## W6Mo [R-3, no. 148]
the bands' velocities (r2SCAN, with PBEsol's spin-orbit correction) results
plasma energy in r2SCAN: 6.30 eV